At the PBEsol+D3 level, an isolated sheet of Sn2GeSe6 in C2/m (1 layer) shows a calculated smallest direct gap of 0.436 eV.
At the PET-OMat-S (machine-learned potential) level, Cd incorporated on the Sb sublattice (CdSb) (site 3 of 3) in δ-Sb2Te (1 in 24) (remark: doubtful: it includes the strain energy of another functional's geometry) shows an energy of substitution of 0.59 eV.
According to HISS, the (10-10) surface of ScPd2AgGa2 in P-3m1 (7.6 Å film) has a vacuum work function of 4.58 eV.
According to r²SCAN+D3(BJ), a neutral Sb-on-Te antisite (SbTe) (3-fold site) in BiSb2Te4 in R-3m (28-atom cell) (remark: doubtful) has an average DOS within approximately ±0.4 eV of the Fermi level of 0.390 states/eV per atom.
According to HSE, a neutral Mg vacancy defect (VMg) (site 1 of 3) in Ta3Mg5N8 in R-3m (32-atom cell) has an average DOS within approximately ±0.4 eV of the Fermi level of 0.001 states/eV per atom.
At the optB88-vdW level, a neutral Rh vacancy defect (VRh) in Rh3IrCa2 in R-3m (24-atom cell, from the pure elements) (remark: doubtful: it includes the strain energy of another functional's geometry) shows an energy of formation of 1.46 eV.
According to HSE, the (11-20) surface of Mg5Zn in P-6m2 (4.7 Å film) (remark: doubtful) has an average DOS within approximately ±0.2 eV of the Fermi level of 0.503 states/eV per atom.
At the PBEsol+DMFT level, a neutral W vacancy (next to 6 Te) in W2V2S5Te3 in P3m1 (36-atom cell) shows a largest local d moment surviving at long times in the paramagnet of 0.676 μB and a largest unscreened (instantaneous) d-shell local moment of 1.940 μB.
According to SG4, K2Fr4I3Cl3 in P-3m1 has a stiffness matrix element C33 of 16.22 GPa, a stiffness matrix element C44 of 8.18 GPa, a ΔE_mix vs. P-3m1 Fr2KI3 and P-3m1 Fr2KCl3 of 11.96 meV per atom, a polycrystalline Poisson's ratio ν (Hill average) of 0.297, a longitudinal sound velocity vl (polycrystalline) of 1.992 km s⁻¹ and a transverse wave speed cT in a polycrystalline solid of 1.070 km s⁻¹.
At the BLYP level, AgRhF5 in C2/c shows an average DOS within approximately ±0.4 eV of the Fermi level of 0.674 states/eV per atom, a degree of spin polarisation around EF of -35.76 % and a largest local magnetic moment (spin contribution) of 0.440 μB.
According to PET-OMat-S (machine-learned potential), the (010) surface of Mg5Rh6Te in Cmmm (6.6 Å film) has a γ_surf of 1.50 J/m^2.
At the PET-OMat-S (machine-learned potential) level, a neutral Si vacancy defect (VSi) (site 3 of 3) in Fe8Mn3Si5 in Pm-3m (32-atom cell, from the pure elements) shows an energy of formation of 3.13 eV.